Simulation summary

orthorhombic K₂TeSe₂ (No. 36) was studied in r2SCAN+rVV10, where its theoretical smallest direct band-gap energy E_g,dir equals 1.09 eV.

tetragonal Zr₃GeO₈(001) (No. 121) was studied in HSE06, as a correction to r2SCAN, where its depth of the HSE06 conduction band minimum below the vacuum level equals 2.94 eV and its E_vac − E_VBM (HSE06) equals 8.70 eV.

The (10-10) surface of Nb2AlC MAX phase (P63/mmc) was studied in r²SCAN, where its workfunction equals 4.08 eV.

Pd2Se3 (Pmmn) was studied in r²SCAN, where its mass density equals 6.00 g/cm³, its energy relative to competing phases equals 10 meV/atom and its atomisation energy per atom equals 3.50 eV per atom.